{"compound": "orthorhombic zinc cyanamide (ZnCN2)", "space_group": "No. 36", "system": "(100) surface", "method": "DFT-r2SCAN", "ionization energy [eV]": 6.2}
{"compound": "trigonal LiZr3Co3SnBi2", "space_group": "No. 156", "system": "temperature: 900, bands: hse06, carriers: holes, doping: 19", "method": "strained cells' stresses (r2SCAN+rVV10)", "longitudinal modulus, as AMSET was given it [GPa]": 234}
{"compound": "PtSn3Se4S4", "space_group": "P-3m1", "method": "r2SCAN+rVV10", "magnetic moment [μB per atom]": 0.0}
{"compound": "Sn2Ge", "space_group": "P43212", "method": "DFT-r2SCAN", "formation energy [eV per atom]": 0.1}